- cleavage of adsorbed HCOOH to adsorbed CHOH plus adsorbed O on Mo(110) precovered to 1.1 PhMe per nm², slab cell with a surface area of 1.75 nm²: optB88-vdW//rev-vdW-DF2 (remark: the same calculation in rev-vdW-DF2 missed its lab check on clean surfaces' barriers; any barrier to entering the layer is left out) energy of the activated complex relative to the reactant in the gas phase -1.25 eV